Simulation summary

compound & symmetry & system & functional & remark & result \\
\hline
4H-SiC & No. 186 & As at the Si position adjacent to interstitial N, 4H, quasi-cubic Si site, q = +1, S = 1/2, approx. C1 symmetry & HSE & - & net spin on all the As atoms 0.00 electrons; net spin on all the C atoms 0.83 electrons; net spin on all the N atoms 0.08 electrons; net spin on all the Si atoms 0.10 electrons \\
zinc-blende GaAs & F-43m & N on As's site next to a vacancy of As, charge 0, spin 1/2, about C1 symmetry & PBEsol on HSE06 geometries & this charge is never the stable one & net spin on all the As atoms 0.33 electrons; net spin on all the Ga atoms 0.59 electrons; net spin on all the N atoms 0.07 electrons \\
GaN & - & As at the N position adjacent to a vacancy on the Ga sublattice, q = -2, S = 1/2, approximate Cs symmetry & PBEsol on HSE06 geometries & - & net spin on all the As atoms 0.29 electrons; net spin on all the Ga atoms 0.18 electrons; net spin on all the N atoms 0.54 electrons \\
alpha-quartz SiO2 & P3221 & As on Si's site next to B on Si's site, charge +1, spin 1/2, about C1 symmetry & r2SCAN on HSE06 geometries & HSE06, which gave the structure, may spread the hole too far & net spin on all the As atoms 0.00 electrons; net spin on all the B atoms -0.02 electrons; net spin on all the O atoms 1.03 electrons; net spin on all the Si atoms -0.01 electrons \\